{"formula": "Pd6LuNaO8", "sg": "Pm-3, no. 200", "case": "geometry optimized at the r²SCAN level", "xc": "PBEsol + Boltzmann transport with a constant mean free path", "remark": "not checked against measurements; it has a gap, or nearly one, in some functional, so may be no metal", "transverse ordinary magnetoresistance Δρ/ρ_0 (three-axis mean, B × mean free path = 100 T·nm) [%]": 4.9, "transverse ordinary magnetoresistance Δρ/ρ_0 (three-axis mean, B × mean free path = 1000 T·nm) [%]": 140, "longitudinal orbital MR (three-axis average, field × mean free path = 100 T nm) [%]": 2.0, "longitudinal orbital MR (three-axis average, field × mean free path = 1000 T nm) [%]": 26}
{"formula": "Al2Sr", "sg": "Imma, no. 74", "case": "r²SCAN meta-GGA geometry, axes labelled b, c, a from longest to shortest", "xc": "r2SCAN+SOC", "G/A (ballistic) across (111) [×10¹⁵ S/m²]": 0.158}
{"formula": "β-Si3N4", "sg": "P63/m", "case": "Se on N's site, on the N site with 3 Si neighbours at a mean 1.74 Å, net spin 0 μB at charge -1 and 1 μB at charge -2, in a metastable form at charge -1", "xc": "HSE06 hybrid DFT", "remark": "it has rearranged away from the named sites; one charge is never the lowest (negative U); such values missed their lab check", "lattice relaxation energy in charge state -1, starting from the relaxed structure of charge state -2 [eV]": 1.05, "Huang–Rhys factor in charge state -1, starting from the geometry of charge state -2": 42, "1D effective phonon energy ħΩ, charge -1, -1/-2 CCD [meV]": 21, "lattice relaxation energy in charge state -2, starting from the relaxed structure of charge state -1 [eV]": 1.19, "Huang–Rhys factor in charge state -2, starting from the geometry of charge state -1": 44, "1D effective phonon energy ħΩ, charge -2, -1/-2 CCD [meV]": 23}
{"formula": "interstitial H in amorphous InGaZnO4 of low density (5.53 g/cm³)", "case": "charge -1, as a hydroxyl whose O is bonded to Ga at 1.94 Å, Zn at 1.98 Å, with the next O 1.62 Å from H", "xc": "r2SCAN meta-GGA", "remark": "a learned potential made the glass; this method's wavenumbers just missed their lab check", "O-H stretching frequency in the harmonic approximation [cm^-1]": 3016, "d(O–H) [angstrom]": 1.000, "net charge on H by Bader partitioning [e]": 0.61}
{"formula": "amorphous In2O3", "case": "O atom (bonded to 4 In at 2.09 to 2.52 Å), pristine, quenched model 1", "xc": "r2SCAN meta-GGA", "remark": "such values missed their lab check; a learned potential made the glass", "¹⁷O QCC (C_Q) [MHz]": 2.34, "electric-field-gradient (EFG) asymmetry η": 0.18}
{"formula": "hafnium silicate", "sg": "I41/amd, no. 141", "case": "H_i–V_Hf pair, charge 0, spin 1/2, about C1 symmetry, nucleus: O with 1 Si at 1.61 Å and 2 Hf at 2.13 to 2.27 Å, 2.73 Å from the atom with the most spin", "xc": "r2SCAN on HSE06 geometries", "remark": "this charge is never the stable one; the sign means little, as η is near 1", "¹⁷O quadrupole coupling constant [MHz]": -2.44}
{"formula": "bulk Ga2O3", "sg": "C2/m", "case": "etch reaction 1/2 Ga2O3(s) + 3 HCl(g) + 2 NH3(g) → GaCl3(NH3)2(g) + 1.5 H2O(g)", "xc": "r2SCAN+rVV10", "total reaction energy per atom removed [eV]": -2.15}
{"formula": "the gas-phase reaction RhCp(C2H4)2 + H2 → RhH(C2H4)2 + CpH", "xc": "transition-state theory on PBE0-D3(BJ)", "remark": "not checked against measurements; the saddle lies below the separated products; oxidative addition wasn't searched", "log10 of the rate per molecule in s⁻¹ at a co-reactant partial pressure of 100 Pa and 200 °C": -13.2, "log10 of the rate per molecule in s⁻¹ at a co-reactant partial pressure of 100 Pa and 300 °C": -10.2, "log10 of the rate per molecule in s⁻¹ at a co-reactant partial pressure of 100 Pa and 400 °C": -8.2}
{"formula": "removal of one bromine atom from an isolated CHFBr molecule to leave CHF", "xc": "PBE0-D3(BJ)//ωB97X-D3(BJ)", "remark": "not checked against measurements", "0 K bond dissociation energy [eV]": 3.11}
{"formula": "cubic diamond (carbon)", "case": "Y_C, charge -1, atom: C with 3 C at 1.47 Å and 1 Y at 1.99 Å, 2.0 Å from the defect", "xc": "PBEsol ΔSCF on r2SCAN geometries", "remark": "such values missed their lab check", "E_B(C 1s) − E_B(C 1s, perfect crystal) [eV]": -3.61}
{"formula": "clean NiSi(010) surface (indexed in Pnma with b as the shortest axis)", "case": "Si atom (bonded to 4 Br) of intact adsorbed SiBr4, surface concentration Γ = 0.89 nm⁻²", "xc": "r2SCAN ΔSCF on r2SCAN+rVV10 geometries", "remark": "not checked against measurements; the thin slab distorts; the surface is metastable, as it has a lower form; at best metastable, as a reacted form is lower", "shift in Si 2p3/2 core ionisation energy (binding energy plus adsorbate-free surface work function) relative to silicon attached to 4 Br in SiBr4 gas [eV]": -2.18, "silicon 2p3/2 chemical shift (initial-state part, relative to silicon bonded to 4 Br in SiBr4 vapour, after adding the work function of the surface without adsorbates) [eV]": 0.63, "screening contribution to the Si 2p3/2 binding energy shift with respect to Si bound to 4 Br in gaseous SiBr4, with the work function of the adsorbate-free surface added [eV]": -2.81}
{"formula": "a single Al adatom at a close-packed step of Al(100)", "xc": "transition-state theory on r2SCAN+rVV10", "remark": "this method missed its lab check on barriers; the prefactor is assumed, and may be tenfold off", "exchange rate per path for step descent at 25 °C [s⁻¹]": 250000, "exchange rate per path for step descent at 100 °C [s⁻¹]": 8.1e+06, "exchange rate per path for step descent at 250 °C [s⁻¹]": 4.3e+08, "exchange rate per path for step descent at 400 °C [s⁻¹]": 3.9e+09}
{"formula": "HF-mediated Si–N bond cleavage in the Si(NH2)2F-NHSiH3 cluster model of SiN_x in water", "case": "4 added explicit waters, c(etchant) = 1 mol/L, along the associative path", "xc": "ωB97M-V/SMD//B3LYP-D4", "remark": "this method missed its lab check; in ωB97M-V/SMD it lies below a neighboring minimum, so is no barrier from that side", "free energy of the H-transfer transition state TS4 relative to the isolated reactants at 25 °C [kJ mol⁻¹]": -42.8}
{"formula": "a (110) superlattice of rutile TiO2 and GeO2", "case": "2 and 1 cation planes in turn, stress-free, space group Cmmm, the ideal rutile cell's axes a ≤ b, single domain at 0 K and fixed strain", "xc": "r2SCAN+rVV10 with PBEsol's Born charges and ε∞", "remark": "this method missed its lab check; undoped rutile TiO2 comes out much too soft", "effective dielectric permittivity across the layers for a field swing of ±1 MV/cm": 37.7, "electric-field-induced polarisation along the stacking direction at 1 MV/cm [μC/cm²]": 3.25, "energy-storage density W at E = 1 MV/cm (E ⊥ layers) [J/cm³]": 1.63}
{"formula": "slab model of the orthorhombic Pca21 Hf0.5Zr0.5O2 (011) surface (free-standing, 8 cation layers)", "case": "polar axis c, Hf and Zr in alternate planes, at +1.5% biaxial strain, bare, faces named by its polarization as cut", "xc": "r2SCAN+rVV10", "remark": "not checked against measurements; the film left that phase as it relaxed, and what it became depends on the search", "layer-averaged bond length for cation layer 7 (layer 1 at the positive polar face) [angstrom]": 2.138, "layer-averaged bond length for cation layer 8 (layer 1 at the positive polar face) [angstrom]": 2.115}
{"formula": "H-transfer step from adsorbed Ir(C2H5)F5 to the Ir(111) surface, Ir(C2H5)F5* → Ir(C2H4)F5* + H*", "xc": "rev-vdW-DF2", "remark": "this method missed its lab check; further bonds break past the saddle", "intrinsic activation energy of the surface step, from the adsorbed reactant [eV]": 0.90}